Within r2SCAN, samarium aluminate perovskite is found to have a max. principal κ$_{L}$ (300 K, BTE, r2SCAN) of 9.84 W m⁻¹ K⁻¹.

Within r2SCAN, defect chalcopyrite cadmium aluminum selenide [I$\bar{4}$] is found to have a max. principal κ$_{L}$ (300 K, BTE, r2SCAN) of 5.03 W m⁻¹ K⁻¹.

Zn2SnGeP4 [I-4] was studied in r2SCAN+rVV10, where its max. principal κ$_{L}$ (300 K, BTE, r2SCAN) equals 34.67 W m⁻¹ K⁻¹.

HgCd$_{4}$Te$_{5}$ [I$\bar{4}$] (temperature: 300) was studied in r2SCAN+rVV10, where its max. principal κ$_{L}$ (300 K, BTE, r2SCAN) equals 1.45 W m⁻¹ K⁻¹, its lattice contribution to the thermal conductivity at 300 K (directional average, single isotope per element, r2SCAN + BTE) equals 1.41 W m⁻¹ K⁻¹, its 4ph scattering rate Γ$_{4ph}$ normalised by the total rate for heat-carrying modes at 300 K (BTE with r2SCAN force constants) equals 30.4 %, its Λ$_{50}$ at 300 K (phonon BTE, r2SCAN) equals 84.5 nm, its lattice thermal conductivity κ$_{a}$ at 300 K from r2SCAN BTE calculations equals 1.45 W m⁻¹ K⁻¹ and its b-axis κ$_{l}$ at T = 300 K obtained by solving the BTE with the r²SCAN functional equals 1.45 W m⁻¹ K⁻¹.